DFT results

When diffusion of the pair of substitutional Cu and a vacancy on Al sites along the Σ11 (113)[1-10] symmetric tilt grain boundary in L12 Al3Sc is calculated with DFT (r2SCAN) (remark: not checked against measurements), the energy change on moving the defect from bulk Al<sub>3</sub>Sc to the boundary (negative if energetically favourable) is 0.08 eV.
When diffusion of the pair of substitutional S and a vacancy on Al sites along the coincidence interface of Al3Sc(111) with Ti-terminated TiN(111) (matched at 1:4 surface cells, rotated by 0°, TiN strained by -3.4% and -3.4%) is calculated with DFT (r2SCAN) (remark: this method missed its lab check; an idealized interface), the energy change on moving the defect from bulk Al<sub>3</sub>Sc to the boundary (negative if energetically favourable) is -0.47 eV.